Simulation summary

PBEsol+SOC predicts that the NpS(110) surface [Fm-3m] (9.6 Å film) has a DOS near EF (about ±0.2 eV) of 2.787 states/eV per atom, a maximum local spin moment of 3.611 μ_B and a highest atom-resolved orbital moment mL in absolute value of 3.549 μ_B. TM gives the (100) surface of TiPt5 [Cmmm] (5.8 Å film) a DOS near EF (about ±0.2 eV) of 0.731 states/eV per atom. DFT-LDA predicts that the TaGa2Al(100) surface [I4/mmm] (15.2 Å film) has a DOS near EF (about ±0.2 eV) of 0.355 states/eV per atom. optB88-vdW gives the Mg2InN(11-20) surface [R-3m] (6.4 Å film) a DOS near EF (about ±0.2 eV) of 0.201 states/eV per atom. DFT (PBEsol) gives the MnCo(10-10) surface [P-3m1] (4.2 Å film) (remark: doubtful) a DOS near EF (about ±0.2 eV) of 1.431 states/eV per atom, a spin polarisation near the Fermi level of -14.30 % and a maximum local spin moment of 2.021 μ_B. r2SCAN+SOC gives the MgPd2Cu(110) surface [Fm-3m] (6.4 Å film) a DOS near EF (about ±0.2 eV) of 0.305 states/eV per atom. r2SCAN+D3(BJ) gives La3ZnN [R-3c] a DOS near EF (about ±0.2 eV) of 0.422 states/eV per atom. HISS predicts that the Fe2Co2PtNi(11-20) surface [P-3m1] (8.1 Å film) (remark: doubtful: the cells may be in different spin or electronic states, so their differences needn't come from the stated change) has a DOS near EF (about ±0.2 eV) of 0.166 states/eV per atom and a spin polarisation near the Fermi level of 44.23 %. HSE06 hybrid DFT predicts that a thin (001)-oriented layer of MgV5Ru6 (about 13 Å thick ({110} on the underlying cubic axes), with Os for the outermost Ru) has a DOS near EF (about ±0.2 eV) of 0.488 states/eV per atom. AM05 gives a thin (11-20)-oriented layer of KPtF6 (about 7 Å thick, with N for the outermost F) a DOS near EF (about ±0.2 eV) of 0.559 states/eV per atom. DFT (PBEsol) gives the Ca3Au2AgIn3(10-10) surface [P-62m] (6.8 Å film) (remark: doubtful) a DOS near EF (about ±0.2 eV) of 0.575 states/eV per atom. TM gives the (010) surface of Ba6PN2 [C2/m] (8.2 Å film) a DOS near EF (about ±0.2 eV) of 0.448 states/eV per atom. r2SCAN meta-GGA gives the V2S3(11-20) surface [R-3c] (11.2 Å film) (remark: doubtful: the cells may be in different spin or electronic states, so their differences needn't come from the stated change) a DOS near EF (about ±0.2 eV) of 0.439 states/eV per atom. TM predicts that the B2 BeCu(110) surface (3.8 Å film) (remark: doubtful) has a DOS near EF (about ±0.2 eV) of 0.465 states/eV per atom. r2SCAN+SOC predicts that the Zr3Rh2PdAl3(10-10) surface [P-62m] (12.3 Å film) has a DOS near EF (about ±0.2 eV) of 0.669 states/eV per atom. r2SCAN+SOC gives Cu3Au-type TiIr3 a DOS near EF (about ±0.2 eV) of 0.645 states/eV per atom and an average band velocity magnitude at EF of 4.676 10⁵ m/s. r2SCAN meta-GGA predicts that the Hf2TiN3(100) surface [P21/m] (10.8 Å film) has a DOS near EF (about ±0.2 eV) of 0.393 states/eV per atom. r2SCAN meta-GGA gives the Ru5Rh(010) surface [Cm] (5.4 Å film) a DOS near EF (about ±0.2 eV) of 1.443 states/eV per atom. HSE06 hybrid DFT predicts that the (11-20) surface of SrCaAu2Zn2 [P-3m1] (9.0 Å film) has a DOS near EF (about ±0.2 eV) of 0.465 states/eV per atom. v2-sregTM gives the BaPdCuGa2(110) surface [P4/nmm] (10.9 Å film) a DOS near EF (about ±0.2 eV) of 0.553 states/eV per atom. rVV10 predicts that an ultrathin sheet of TaSe2 [Cmce] (3 layers) has a DOS near EF (about ±0.2 eV) of 0.847 states/eV per atom. MS-PBEl gives the (101) surface of Zr4VN4 [I4/m] (7.6 Å film) a DOS near EF (about ±0.2 eV) of 0.692 states/eV per atom. r2SCAN meta-GGA predicts that the CuZnAs(110) surface [F-43m] (6.1 Å film) has a DOS near EF (about ±0.2 eV) of 0.191 states/eV per atom. HSE06 hybrid DFT predicts that the (110) surface of Ba2LaAu [P4mm] (13.8 Å film) has a DOS near EF (about ±0.2 eV) of 1.078 states/eV per atom. DFT (PBEsol) gives the VAu(100) surface [P21/m] (8.2 Å film) a DOS near EF (about ±0.2 eV) of 0.764 states/eV per atom. HSE06 hybrid DFT gives the fluorite PaO2(110) surface (7.6 Å film) a DOS near EF (about ±0.2 eV) of 0.445 states/eV per atom. r2SCAN+D3(BJ) gives the Ag3Al(001) surface [C2/c] (9.4 Å film) (remark: doubtful) a DOS near EF (about ±0.2 eV) of 0.294 states/eV per atom. N12 gives the Co3Si(110) surface [Cmcm] (14.2 Å film) a DOS near EF (about ±0.2 eV) of 0.848 states/eV per atom, a spin polarisation near the Fermi level of -39.48 % and a maximum local spin moment of 1.489 μ_B. DFT (PBEsol) predicts that the Sc2Pd2Ag(100) surface [P4/mbm] (11.0 Å film) (remark: doubtful) has a DOS near EF (about ±0.2 eV) of 0.711 states/eV per atom. r2SCAN+rVV10 predicts that the (11-20) surface of Nb2Mo3 [R-3m] (9.0 Å film) has a DOS near EF (about ±0.2 eV) of 0.721 states/eV per atom. r2SCAN+rVV10+SOC gives the (110) surface of Ge5Te6 [C2/m] (17.5 Å film) (remark: doubtful: the cells may differ in a second way, such as a distortion that only some of them made, so their differences needn't come from the stated change) a DOS near EF (about ±0.2 eV) of 0.346 states/eV per atom. HISS gives the cubic Mn2FeGa(110) surface (4.0 Å film) a DOS near EF (about ±0.2 eV) of 0.308 states/eV per atom, a spin polarisation near the Fermi level of 37.82 % and a maximum local spin moment of 4.186 μ_B.